Formula, Symmetry, System, Theory, Remark, Isotropic ¹⁷⁷Hf hyperfine coupling a [MHz], Axial ¹⁷⁷Hf hyperfine coupling b (A∥ = a + 2b) [MHz]
monoclinic HfO2, "P2_1/c, #14", "Sc atom occupying a Hf lattice site paired with a Si atom occupying a Hf lattice site (ScHf–SiHf), charge 0, spin 1/2, about C1 symmetry, nucleus: Hf with 7 O at 2.02 to 2.33 Å, 3.54 Å from the atom with the most spin", r2SCAN on HSE06 geometries, "a lower, rearranged state exists; the isotropic part lacks core polarization", -10.9, 0.65